Simulation summary

Within r²SCAN, CaPdAgAu (space group I-4m2) is found to have a states at the Fermi level of 0.25 per eV per atom.
Ba6As3O (space group Cmc21) was studied in r2SCAN+rVV10, where its log moment slope with log volume equals -0.53 and its hydrostatic bulk modulus equals 28.3 GPa.
MnIr4Al5 (space group P4/mmm) was studied in r²SCAN, where its bulk modulus equals 197 GPa.
orthorhombic K₃LuB₂₄ (space group Amm2) was studied in r²SCAN, where its plasma frequency equals 2.91 eV, its rms Fermi velocity equals 6.11 ×10⁵ m/s, its resistivity times mean free path equals 37.1 ×10⁻¹⁶ Ω m², its lowest plasma frequency equals 1.33 eV, its highest plasma frequency equals 3.45 eV and its resistivity times mean free path along best axis equals 27.1 ×10⁻¹⁶ Ω m².
cubic K₂ReBr₆ was studied in r2SCAN+rVV10, where its gap slope with pressure equals -106 meV/GPa, its calculated gap slope with log volume equals 2.01 eV, its calculated least direct gap slope with log volume equals 1.63 eV, its log moment slope with log volume equals 0.12 and its hydrostatic bulk modulus equals 19.0 GPa.
Within r2SCAN+rVV10, orthorhombic LuSCl (space group Pmmn) is found to have a quadrupole coupling size (S) of 1.91 MHz, a highest NQR line (S) of 1.01 MHz, a field gradient Vzz (Cl) of -4.45 ×10²¹ V/m², a field gradient's asymmetry (Cl) of 0.59, a quadrupole coupling size (Cl) of 8.79 MHz and a highest NQR line (Cl) of 4.65 MHz.
Within r2SCAN+U, rhombohedral ScVO₃ (space group R3̄) is found to have a mean electron mass of 2.40 electron masses.
Within r²SCAN, orthorhombic IrInGa₂ (space group Cmcm) is found to have a states at the Fermi level per eV per atom of its element (Ir 5d) of 0.31, a states at the Fermi level per eV per atom of its element (In 5s) of 0.067, a states at the Fermi level per eV per atom of its element (In 5p) of 0.13, a states at the Fermi level per eV per atom of its element (Ga 4s) of 0.032 and a states at the Fermi level per eV per atom of its element (Ga 4p) of 0.27.